Computed values

Calculations on the (010) surface of SrHN [Pnma] (7.8 Å film) with TASK yield an E_vac − E_VBM of 2.63 eV.